First-principles data

Crystal & Symmetry & Case & Method & Remark & Result \\
\hline
Pt_ad on free-standing ML GaS & - & - & rev-vdW-DF2 & not checked against measurements & E^f[D^0] with fcc Pt as the Pt reservoir 2.15 eV \\
α-quartz SiO2 & P3221 & Hf on Si's site next to Zr on Si's site, charge -1, spin 1/2, about C1 symmetry, nucleus: Zr with 4 O at 1.97 to 2.00 Å, part of the defect and with the most spin & r2SCAN on HSE06 geometries & a lower, rearranged state exists & site spin magnetisation (Voronoi-cell integration) 0.440 electrons \\
hydroxylated monoclinic ZrO2(-111), with 4.5 bridging OH per nm² & - & surface Zr atom (bonded to 6 O; 1.4 Å below the adsorbate-free surface's top heavy atom) beside intact adsorbed EtCOOH, coverage 0.75 per nm² & r2SCAN ΔSCF on r2SCAN+rVV10 geometries & its lab check passed, but had no case like this; its calibration, in a metal, may not carry over; at best metastable, as a reacted form is lower; a bond of the surface opens; less sure for a transition metal in a compound & E$_{B}$(Zr 3d5/2) (adsorbate-free surface E$_{vac}$ = 0, calibrated to one experimental line) 186.40 eV \\
reaction IrCl(CO)$_{3}$(g) + SiH$_{2}$Cl$_{2}$(g) → Ir(SiHCl$_{2}$)(CO)$_{3}$(g) + HCl(g) & - & - & ωB97X-D3(BJ) & - & R_Ir–Cl (reacting bond in reactant 1) 2.33 angstrom; Mayer bond order (MBO) of the reactive Ir–Cl bond in the first reactant 0.75; Ir partial charge in the first reactant (Hirshfeld scheme) 0.00 e; H–Si bond length (reacting bond, second reactant) 1.47 angstrom; MBO(H–Si) for the reacting bond in the second reactant 0.94 \\
cubic hafnium carbide & No. 225 & Rh interstitial migration & DFT (r2SCAN) & - & Q$_{B}$(Rh, TS) from Bader charge analysis -0.36 e; Rh magnetic moment at the saddle point 0 μ_B; V$_{rel}$ (saddle point) 24.3 Å3; shortest Rh–C separation in the transition-state geometry 1.95 angstrom; shortest Rh–Hf separation in the transition-state geometry 2.15 angstrom \\
decomposition of adsorbed CH$_{3}$CH$_{2}$CH to adsorbed CH$_{3}$CH$_{2}$C and adsorbed H on silicon-terminated HfSi(210) (indexed with b < c < a) & - & - & harmonic transition-state theory on r2SCAN+rVV10//rev-vdW-DF2 & the same calculation in rev-vdW-DF2 missed its lab check on barriers & log₁₀ of the forward rate constant k$_{f}$ (s⁻¹) at 200 °C 2.1; log₁₀ of the forward rate constant k$_{f}$ (s⁻¹) at 300 °C 4.1; log₁₀ of the forward rate constant k$_{f}$ (s⁻¹) at 400 °C 5.5; base-10 logarithm of the per-site reverse rate constant in s⁻¹ at 300 °C and unit coverages 6.6 \\
an O vacancy near the interface of amorphous Y2O3 on amorphous SiO2 & - & 0.7 Å into the amorphous Y2O3 from interface 1, total charge 0, reaction: the O vacancy + H2 → 2 H on its cations & RPBE & one path at one site in one model; the H2 is bound to the site; the start is hardly a minimum; not checked against measurements & forward activation energy 0.03 eV; reaction energy -1.19 eV \\
4H-silicon carbide & No. 186 & $\mathrm{Mo_{Si}}$, 4H polytype, charge -1, spin 3/2, on the quasi-cubic site of Si, about Cs symmetry, nucleus: Mo with 4 C at 2.05 to 2.09 Å, part of the defect and with the most spin & PBEsol on HSE06 geometries & transition-metal guests' couplings missed their lab check; the orbital term is left out, and may be large & a$_{iso}$ for molybdenum-95 26.9 MHz; molybdenum-95 axial hyperfine coupling b (A∥ = a + 2b) -5.43 MHz \\
outward migration of hydrogen at the Al/Ir-terminated (110) surface of IrAl & - & H_sub → H_ads between lowest-energy sites, starting depth ≤ 2.15 Å, weakest-bound of 5 adatoms per cell (9.8 nm⁻²), the rest coadsorbed & r2SCAN+rVV10 on rescaled rev-vdW-DF2 geometries & not checked against measurements; the saddle leads to a state with another adatom moved; not the effective barrier, as the route passes a lower minimum that would trap the atom & saddle-point energy relative to the initial site, ZPE not included 0.12 eV \\
cubic cobalt & No. 225 & $\mathrm{Cd_{Co}}$ & RPBE & this method missed its lab check & hydrostatic strain-induced shift in formation energy at ΔV/V = -1.5% 161 meV; hydrostatic strain-induced shift in formation energy at ΔV/V = +1.5% -156 meV; change in defect formation energy at -2% biaxial strain in the (111) plane 320 meV; change in defect formation energy at +2% biaxial strain in the (111) plane -296 meV; change in defect formation energy at -1% strain under uniaxial stress along [100] 28 meV; change in defect formation energy at +1% strain under uniaxial stress along [100] -29 meV \\
clean anatase TiO$_{2}$(001) with adsorbed CH$_{4}$ & - & molecular adsorption, coverage 0.78 nm⁻² & r2SCAN+rVV10 & the real surface's reconstruction is left out; the surface is metastable, as it has a lower form & shortest nonbonded C···Ti distance between adsorbate C and surface Ti 3.44 angstrom; maximum adsorption-induced C–H bond length change 0.004 angstrom \\
Si$_{3}$N$_{4}$(0001) (β phase, NH$_{2}$: 6.0 nm⁻², NH: 6.0 nm⁻²) & - & surface N atom (bonded to H and Si, and to Sb of the adsorbate; accepting an H bond from N, donating an H bond to N; level with the adsorbate-free surface's top heavy atom) beside the adsorbed product of the step N-H* + Sb(OEt)3 → N-Sb(OEt)2* + EtOH, surface concentration Γ = 0.67 nm⁻² & r2SCAN ΔSCF on r2SCAN+rVV10 geometries & its lab check passed, but had no case like this; the product may have lower forms & N 1s XPS shift due to initial-state effects, measured from the substrate's own peak 0.76 eV \\
amorphous InGaZnO_x (In/Ga/Zn molar ratio 2/3/1) & - & Ga atom (neighbours O at 1.88, 1.96, 1.97 and 1.98 Å; H at 1.66 Å; nearest metal Zn at 2.91 Å; 1.66 Å from the defect) at an O vacancy holding one H (charge +1; as H on metal; the missing O was bonded to 1 In, 2 Ga and 1 Zn; nearest metals Ga at 2.0 Å, Zn at 2.1 Å, In at 2.3 Å, Ga at 2.4 Å and Ga at 3.4 Å) & LAK on r2SCAN geometries & such values missed their lab check; a learned potential made the glass; includes a lasting rearrangement of the glass & gallium-71 quadrupolar coupling C_Q 20.1 MHz; quadrupole asymmetry parameter η 0.77 \\
a shorted capacitor of tetragonal (P4mm) BaTiO3 (001) on SrO-ended SrRuO3(001) and under Au(001) & - & 17 cation planes thick, ending in TiO2, cubic perovskite SrRuO3 and fcc Au strained to fit the film, abrupt single-domain model, polarized away from the top interface & r2SCAN+rVV10 & not checked against measurements; sensitive to the k-mesh; a band edge is near the Fermi level in r2SCAN+rVV10, so carriers may spill into the film & out-of-plane E-field in the film (negative if depolarizing) 0.0 MV/cm \\
otherwise clean AlN(10-10) & - & reaction GaCl2* + H* → GaCl* + HCl(g) (elimination from an adsorbed fragment; the group's Cl leaves with the other site's H) at two bonded surface atoms (Al-H and N-GaCl2), 1.23 nm² cell & r2SCAN+rVV10 & its k-points omit Γ, so the gap may be too wide; the surface rearranged as it relaxed & position of the slab's highest filled level on the vacuum scale prior to the reaction step -5.82 eV; position of the initial slab's lowest empty electronic state relative to E$_{vac}$ -2.93 eV; top of the slab's occupied states referenced to vacuum after the step once any gaseous product has left -5.92 eV; vacuum-aligned lowest empty level of the slab after reaction and purge of any gaseous product -2.93 eV \\
Mg segregant at the Σ11 (332)[1$\bar{1}$0] STGB in fcc Al & - & A = 1.12 nm² per solute & RPBE & only its sign in r2SCAN was checked against measurements & Rice-Wang ΔW$_{sep}$ per solute, most favorable free-surface site on either side of the fracture (< 0 embrittling) -0.21 eV \\